Computed values

W impurity at the bcc-Mo Σ11(332)[1-10] STGB, substitutional at a Mo site 2.5 Å from the GB plane, one solute per 0.93 nm² / r²SCAN (remark: this method missed its lab check) / segregation energy from a substitutional site in bulk Mo (negative if bound): 0.08 eV